MnCr2TeO8 [Cmmm], (010) surface, 9.6 Å film | r2SCAN+rVV10 (remark: not the ground state) | work function φ: 6.4 eV
Sc9NbGe6 [P-6], close pair | HSE12s (remark: doubtful: the average over energy may be far from the value at the Fermi level itself, and can even change the other way) | DOS within ~0.4 eV of E<sub>F</sub>: 0.457 states/eV per atom
Ti<sub>2</sub>V<sub>2</sub>O<sub>7</sub> [No. 12] | r²SCAN | lattice parameter along the a axis: 6.216 angstrom | unit cell dimension b: 8.449 angstrom | c-axis lattice parameter: 5.092 angstrom | density ρ: 3.892 g/cm^3 | nearest-neighbor distance averaged over all atoms: 1.857 angstrom | angle between the a and c axes of the conventional cell: 98.83 °
(010) W<sub>2</sub>Ta<sub>3</sub>C<sub>5</sub> surface [No. 71], t<sub>film</sub> = 8.8 Å | PBEsol | work function φ: 4.0 eV
F6 K3 Zn1 [#87], neutral Li at an interstitial site, relative to the pure elements, supercell of 30 atoms | HSE06 (remark: doubtful: it includes the strain energy of another functional's geometry) | E<sub>f</sub>: -6.1 eV
ordered Ga<sub>0.4</sub>Al<sub>0.6</sub>N [No. 44], Zn<sub>Al</sub> (site 2 of 2), 1 in every 15 substituted | r²SCAN | lattice parameter along the a axis: 3.133 angstrom | unit cell dimension b: 15.69 angstrom | c-axis lattice parameter: 4.418 angstrom | mean dopant–neighbour distance over the 4 closest atoms: 2.000 angstrom | volumetric strain based on volume per atom: 0.570 %
RuBa<sub>3</sub>NaO<sub>6</sub> [No. 167], K<sub>Ba</sub>, 1 in every 12 substituted | HSE06 (remark: not the ground state) | calculated largest energy gap near the Fermi level: 1.754 eV | total spin magnetic moment of the cell: 11 Bohr magnetons | largest local spin magnetic moment μ<sub>spin</sub>: 1.811 Bohr magnetons
SrAgZn2In [C2] | r2SCAN+SOC | DOS within ~0.4 eV of E<sub>F</sub>: 0.473 states/eV per atom
rhombohedral dibismuth tritelluride [No. 166], sheet, 2-layer slab | HSE06 | IP: 5.4 eV [observed: Bi2Te3 (R-3m): ionisation energy = 5.3 eV (photoemission threshold)]
Al<sub>4</sub>Co<sub>6</sub>RhAg<sub>5</sub> [No. 42] | r²SCAN (remark: doubtful: it relaxed to a cell whose proportions differ from the given one's by over 8%) | DOS within ~0.4 eV of E<sub>F</sub>: 0.524 states/eV per atom | spin polarisation in the vicinity of the Fermi level: -33.44 % | largest local spin magnetic moment μ<sub>spin</sub>: 1.982 Bohr magnetons
Pt<sub>2</sub>TaS<sub>2</sub>Se<sub>4</sub> [No. 8] | LDA | DOS within ~0.2 eV of E<sub>F</sub>: 0.438 states/eV per atom
Fe2Ni7 [P-31m], Co substituting for Ni (next to 6 Fe and 6 Ni), 1 in 21 | SevenNet-0 (machine-learned potential) | energy of substitution: 0.0 eV